With LAK on r2SCAN geometries, we obtain for an In atom (bonded to 5 O; 2.75 Å from the defect) at interstitial H (charge -1; as a hydroxyl; nearest metals Ga at 2.4 Å, In at 2.7 Å, In at 2.7 Å, In at 2.8 Å and In at 2.8 Å) in amorphous oxide with a metal composition of In:Ga:Zn = 2:1:1 (remark: such values missed their lab check, which had only other elements; a learned potential made the glass; metals trap two of the electrons, and in HSE06 such forms are almost never as stable as charge +1; the sign means little, as η is near 1) a QCC C_Q for In-115 of 250 MHz.

Calculations on an In atom (bonded to 6 O; 2.61 Å from the defect) at interstitial H (charge -1; as a hydroxyl; nearest metals In at 2.4 Å, In at 2.5 Å, In at 2.6 Å, Ga at 2.8 Å and In at 3.1 Å) in amorphous In-Ga oxide (In:Ga = 2:1) with LAK on r2SCAN geometries (remark: such values missed their lab check, which had only other elements; a learned potential made the glass; the structure isn't a minimum in HSE06; it may ionize in a larger cell; metals trap two of the electrons, and in HSE06 such forms are almost never as stable as charge +1) yield a QCC C_Q for In-115 of 234 MHz.

Calculations on an In atom (bonded to 6 O; 3.86 Å from the defect) at interstitial H (charge +1; as a hydroxyl; nearest metals Zn at 2.2 Å, Ga at 2.5 Å, In at 2.6 Å, In at 2.9 Å and In at 2.9 Å) in amorphous oxide with a metal composition of In:Ga:Zn = 3:1:2 with HSE06 on r2SCAN geometries (remark: such values missed their lab check, which had only other elements; a learned potential made the glass) yield a QCC C_Q for In-115 of -192 MHz.

With r2SCAN meta-GGA, we obtain for an In atom (bonded to 5 O; 3.80 Å from the defect) at an O vacancy holding one H (charge +1; as H on metal; the missing O was bonded to 3 In; nearest metals In at 2.1 Å, In at 2.2 Å, In at 2.9 Å, In at 3.5 Å and Zn at 3.6 Å) in amorphous In-Zn oxide (In:Zn = 1:5) (remark: such values missed their lab check, which had only other elements; a learned potential made the glass) a QCC C_Q for In-115 of -206 MHz and an electric field gradient asymmetry parameter of 0.33.

With LAK on r2SCAN geometries, we obtain for an In atom (bonded to 5 O; 2.14 Å from the defect) at an O vacancy holding one H (charge -1; as H on metal; the missing O was bonded to 2 In and 1 Ga; nearest metals In at 1.7 Å, In at 1.8 Å, In at 2.1 Å, In at 3.0 Å and In at 3.6 Å) in amorphous oxide with a metal composition of In:Ga:Zn = 4:1:1 (remark: such values missed their lab check, which had only other elements; a learned potential made the glass; it may ionize in a larger cell; metals trap two of the electrons, and in HSE06 such forms are almost never as stable as charge +1) a QCC C_Q for In-115 of -197 MHz.

With LAK on r2SCAN geometries, we obtain for an In atom (with a share of the trapped electrons; neighbours O at 2.15, 2.16, 2.21 and 2.23 Å; nearest metal In at 2.89 Å; 2.04 Å from the defect) at an O vacancy (charge 0; the missing O was bonded to 2 In and 1 Ga; nearest metals In at 1.9 Å, In at 2.0 Å, Ga at 2.9 Å, Zn at 3.9 Å and Zn at 4.0 Å) in low-density amorphous InGaZnO4 (5.53 g/cm³) (remark: such values missed their lab check, which had only other elements; a learned potential made the glass) a QCC C_Q for In-115 of 223 MHz and an electric field gradient asymmetry parameter of 0.75.

Calculations on an In atom (bonded to 4 O; 3.98 Å from the defect) at an O vacancy holding two H (charge 0; as two H on metals; the missing O was bonded to 4 In; nearest metals In at 2.0 Å, In at 2.2 Å, In at 2.3 Å, In at 2.6 Å and In at 3.7 Å) in amorphous In2O3 with r2SCAN meta-GGA (remark: such values missed their lab check, which had only other elements; a learned potential made the glass; the sign means little, as η is near 1) yield a QCC C_Q for In-115 of 90 MHz and an electric field gradient asymmetry parameter of 0.94.

Calculations on an In atom (bonded to 5 O at 2.06 to 2.30 Å) in amorphous oxide with a metal composition of In:Ga:Zn = 3:2:1 (defect-free, quenched sample 2) with r2SCAN with semicore states (remark: such values missed their lab check, which had only other elements; a learned potential made the glass) yield a QCC C_Q for In-115 of 371 MHz.

Calculations on an In atom (bonded to 6 O; 3.51 Å from the defect) at interstitial H (charge +1; as a hydroxyl; nearest metals In at 2.5 Å, In at 2.7 Å, Zn at 2.8 Å, In at 2.9 Å and In at 3.0 Å) in amorphous In-Ga-Zn oxide (In:Ga:Zn = 5:1:3) with LAK on r2SCAN geometries (remark: such values missed their lab check, which had only other elements; a learned potential made the glass) yield a QCC C_Q for In-115 of -174 MHz.

Calculations on an In atom (bonded to 6 O; 3.65 Å from the defect) at an O vacancy holding two H (charge 0; as two H on metals; the missing O was bonded to 1 In and 2 Zn; nearest metals Zn at 2.2 Å, In at 2.2 Å, Zn at 2.4 Å, In at 2.9 Å and Zn at 3.2 Å) in amorphous oxide with a metal composition of In:Ga:Zn = 2:1:3 with LAK on r2SCAN geometries (remark: such values missed their lab check, which had only other elements; a learned potential made the glass) yield a QCC C_Q for In-115 of -213 MHz.

Calculations on an In atom (bonded to 4 O; 2.54 Å from the defect) at interstitial H (charge -1; as a hydroxyl; nearest metals Zn at 2.1 Å, In at 2.5 Å, In at 2.5 Å, In at 2.6 Å and In at 3.2 Å) in amorphous In-Zn-O with In:Zn = 5:1 with HSE06 on r2SCAN geometries (remark: such values missed their lab check, which had only other elements; a learned potential made the glass; it may ionize in a larger cell; metals trap two of the electrons, and in HSE06 such forms are almost never as stable as charge +1) yield a QCC C_Q for In-115 of -362 MHz.

Calculations on an In atom (bonded to 6 O at 2.12 to 2.38 Å) in amorphous oxide with a metal composition of In:Ga:Zn = 4:2:3 (defect-free, quenched sample 2) with r2SCAN with semicore states (remark: such values missed their lab check, which had only other elements; a learned potential made the glass; the sign means little, as η is near 1) yield a QCC C_Q for In-115 of 187 MHz.